DFT results

| compound | symmetry | case | method | remark | surface energy [J/m²] |
|---|---|---|---|---|---|
| CoNi2(001) slab | Immm | d_slab = 3.7 Å | DFT-r2SCAN | doubtful: it includes the strain energy of another functional's geometry | 2.5 |
| gadolinium sesquitelluride(100) slab | Pnma | d_slab = 11.9 Å | DFT-HSE06 | doubtful: it includes the strain energy of another functional's geometry | 0.3 |
| Ga3B2P3Sb2(11-20) slab | R3m | d_slab = 7.5 Å | DFT-PBEsol | - | 0.5 |
| CuAl3(11-20) slab | R-3m | d_slab = 5.6 Å | MS-B86bl | doubtful: it includes the strain energy of another functional's geometry | 1.1 |